Simulation summary

According to r2SCAN, the (130) V₃GeN surface [Cmcm] (Ge-terminated, with 3 V beneath) has an outer atoms move out from slab middle (Ge) of 0.16 Å.

According to r2SCAN, the (011) RbV₃O₈ surface [P2₁/m] (O-terminated, with O and O beneath) has an outer atoms move out from slab middle (O) of 0.06 Å.